First-principles data

With r2SCAN meta-GGA, we obtain for a neutral missing Na atom (site 1 of 2) in MgZn2-type Na₂Ba (36-atom cell, Ba-rich) an E_form of 0.61 eV. With r2SCAN meta-GGA, we obtain for a Si-for-P substitution in monazite-type BiPO₄ (25% Si) a length of lattice vector a of 6.525 Å, a unit cell dimension b of 7.006 Å, a c lattice constant of 8.128 Å, a doped-site bond distance d_avg, averaged over the 4 nearest neighbours of 1.634 Å and an atomic volume change ΔΩ/Ω_0 of 0.588 %. With r2SCAN meta-GGA, we obtain for a neutral P vacancy (next to 1 P and 4 Re) in Re3P4 [P-1] (35-atom cell, Re-rich) an E_form of 2.67 eV. Calculations on intermetallic PdNiSn₄ [P4/mmm, No. 123] with vdW-DF-cx yield a theoretical energy gap of 0.00 eV.